DFT results

Calculations on MgO (magnesium monoxide) with r2SCAN yield a bulk modulus of 171 GPa. In experiments on it, the bulk modulus is 163 GPa (periclase).
Calculations on Ge (germanium) with r2SCAN yield a bulk modulus of 74 GPa. Measurements on it find a bulk modulus of 77 GPa (298 K).
With MACE-MPA-0 (machine-learned potential), we obtain for CaLaTa2O6 (space group Fm-3m) a bulk modulus of 204 GPa.
With MACE-MPA-0 (machine-learned potential), we obtain for PdAuSn8 (space group C222) a bulk modulus of 52 GPa.